Simulation summary

GGA-PBEsol predicts that intermetallic ZrOsFeSn (P-43m) has an atomic volume of 15.7 Å3/atom.
GGA-PBEsol predicts that a neutral Pt-on-Au antisite (site 5 of 5) in PtAu15 (P-6m2) (32-atom cell, Pt-rich) has a ΔE$_f$ of 0.17 eV.
PET-OMat-S+D3(BJ) (machine-learned potential) predicts that the point defect Pd$_{\mathrm{Mo}}$ in 2H-molybdenum diselenide (1 in 8) has a substitutional energy of 3.12 eV.
HSE12 gives the (11-20) surface of TiVMo2N4 (P-6m2) (5.6 Å film) (remark: doubtful: it includes the strain energy of another functional's geometry) a surface formation energy of 2.70 J m⁻².